Calculated properties

Within harmonic transition-state theory on RPBE//rev-vdW-DF2, HCHO(ads) → CH₂(ads) + O(ads) on Ru(0001) at a Cl precoverage of 5.9 nm⁻² (simulation cell of 1.02 nm² in the surface plane) (remark: any barrier to entering the layer is left out) is found to have a log10 of the reactive sticking coefficient at 300 °C, neglecting site blocking by the layer of -14.0.
the reaction RhCl(PF3)2* → Rh(PF3)2* + Cl* on Rh(100) was studied in harmonic transition-state theory on rev-vdW-DF2 (remark: this method missed its lab check on barriers; it probably has a faster way to split), where its base-10 logarithm of the reactive sticking coefficient at 300 °C equals 0.0.
Within harmonic transition-state theory on r²SCAN+rVV10//rev-vdW-DF2, the reaction HCOOH* → CHOH* + O* on Mo(321) precovered with 7.2 Cl per nm² (1.11 nm² cell) (remark: the same calculation in rev-vdW-DF2 missed its lab check on clean surfaces' barriers; the layer rearranges into a higher form than its reference, and a lower one may exist; any barrier to entering the layer is left out) is found to have a log10 of the reactive sticking coefficient at 300 °C, neglecting site blocking by the layer of 0.0.